Calculated properties

compound  space group  system  theory  result
rhombohedral intermetallic Hf₃Ru₄Zn  R-3m  -  AM05  density of states within about 0.2 eV of the Fermi level 0.517 states/eV per atom
HfRh5  Cmmm  at 8 GPa  GGA-PBEsol  density of states within about 0.2 eV of the Fermi level 1.078 states/eV per atom
monoclinic CoLa₂SiGe  Cm  -  GGA-PBEsol  density of states within about 0.2 eV of the Fermi level 0.828 states/eV per atom
orthorhombic W₃Ta₂C₂N₃  Amm2  biaxially strained by -1.5% in the (010) plane  r²SCAN  density of states within about 0.2 eV of the Fermi level 0.180 states/eV per atom; energy relative to the unstrained cell 14.05 meV/atom; mean in-plane stress, positive in tension -14.21 GPa